Calculated properties

Q: What does DFT (LDA) give for tetragonal CdSiP<sub>2</sub> (cadmium silicon diphosphide) in I-42d, #122 (uniaxial strain ∥ [110]: +1.2%)?
A: The mean atomic volume is 20.7 Å^3/atom.

Task: estimate the DFT-HSE06 result for T′-PdLa<sub>2</sub>O<sub>4</sub> (remark: doubtful).
Answer: theoretical lowest direct band-gap energy E<sub>dir</sub> 1.450 eV

Q: What does PBEsol on HSE06 bands+SOC give for ZnWN2 in P63/mmc?
A: The in-plane (ab) hole mobility at room temperature is 77.32 cm2/V·s, the c-axis hole mobility at room temperature is 76.17 cm2/V·s, the average hole drift mobility in the plane of strain at room temperature is 76.74 cm2/V·s and the hole mobility μ<sub>⊥</sub> at room temperature (perpendicular to the strain plane) is 77.32 cm2/V·s.

Q: What does DD-RSH-CAM give for orthorhombic ZnMg<sub>2</sub>STe<sub>2</sub> in Imm2, #44?
A: The theoretical lowest direct band-gap energy E<sub>dir</sub> is 3.021 eV.

Q: What does DFT (LDA) give for cubic Mg<sub>3</sub>BeS<sub>4</sub> in P-43m, #215?
A: The largest normal-mode wavenumber at the simulation cell's Brillouin-zone center is 490.9 cm^-1, the Poisson's ratio (Hill) is 0.338, the isotropic aggregate V<sub>P</sub> is 6.822 km/s, the polycrystalline transverse sound velocity is 3.373 km/s and the θ<sub>D</sub> from the mean sound velocity is 418.0 K.

Q: What does DFT-r2SCAN give for tetragonal InLa<sub>3</sub>Mg<sub>2</sub> in P4/mmm, #123?
A: The mean atomic volume is 31.5 Å^3/atom.

Q: What does DFT-r2SCAN give for Heusler GaFe<sub>2</sub>Mn (remark: not the ground state)?
A: The lowest optical-branch frequency at the BZ center (negative for an imaginary mode) is 175.6 cm^-1.

Task: estimate the rSCAN result for rhombohedral TlK<sub>2</sub>AsCl<sub>6</sub> in R3, #146 (under biaxial strain of +1.6% in the (11-20) plane) (remark: doubtful: the cells may differ in a second way, such as a distortion that only some of them made, so their differences needn't come from the stated change).
Answer: theoretical E<sub>gap</sub> 2.74 eV

Task: estimate the r2SCAN+SOC result for tetragonal Au<sub>2</sub>Mo<sub>3</sub> in I4/mmm, #139 (lattice fixed to that of Ta<sub>3</sub>Au<sub>2</sub>).
Answer: density of states within about 0.2 eV of the Fermi energy 0.669 states/eV per atom

Task: estimate the HSE06+D3(BJ) result for monoclinic AgBrCl in P2<sub>1</sub>/m, #11 (uniaxial strain ∥ [010]: +1%).
Answer: mean atomic volume 25.0 Å^3/atom

Q: What does MS2 give for cubic Ag<sub>3</sub>AsSe<sub>4</sub> in P-43m, #215?
A: The enthalpy of formation is 0.04 eV atom⁻¹.

Q: What does DFT-r2SCAN give for TiMoRu2 in Cmcm?
A: The theoretical E<sub>gap</sub> is 0.00 eV.

Q: What does r2SCAN+D3(BJ)-ATM give for monoclinic Ga<sub>2</sub>ZnS<sub>2</sub>Te<sub>2</sub> in C2, #5?
A: The electron band mass is 0.25 mₑ.

Q: What does DFT-PBEsol give for monoclinic Zn<sub>3</sub>AgKO<sub>4</sub> in Cm, #8 (under biaxial strain of +2.4% in the (010) plane, other dimensions fixed) (remark: without LO-TO splitting)?
A: The highest optical phonon frequency at Γ is 546 cm^-1.

Q: What does PET-OMAD-S (machine-learned potential) give for monoclinic AuAgSr<sub>2</sub>PSb in Cm, #8?
A: The mean atomic volume is 25.1 Å^3/atom.

Task: estimate the MS-PBEl result for tetragonal GaNi<sub>2</sub>Pd in P4/mmm, #123 (under biaxial strain of +0.8% in the (110) plane).
Answer: density of states within about 0.2 eV of the Fermi energy 0.516 states/eV per atom, mean Fermi velocity ⟨v<sub>F</sub>⟩ 3.246 10⁵ m/s, spin polarization near E<sub>F</sub> -59.82 %, largest local spin magnetic moment μ<sub>spin</sub> 0.505 μB, energy difference ΔE with respect to the unstrained lattice 1.421 meV/atom and mean biaxial stress (tension positive) 2.565 GPa